First-principles data

| Compound | Space group | System | Method | Result | experiment |
|---|---|---|---|---|---|
| MgFeAg2 | #51 | - | r²SCAN | calculated density 7.58 g cm⁻³; formation energy with respect to competing phases 32 meV/atom; cohesion energy 3.11 eV per atom | - |
| Sc5Co2Pd4Sn2Sb3 | #119 | (100) surface plane | r²SCAN | electron work function 4.01 eV | - |
| iron monosulfide (FeS) | #62 | - | r2SCAN+rVV10 | calculated density 3.93 g cm⁻³; cohesion energy 4.49 eV per atom; total DOS at the Fermi energy 0.526 per eV per atom | FeS (NiAs type, P63/mmc): cohesive energy = 4.14 eV per atom; FeS (troilite, P-62c): density = 4.8 g/cm³ |
| HfZrPt2GeSi | #11 | - | r2SCAN+D4 | volume per atom 16.5 Å³/atom | - |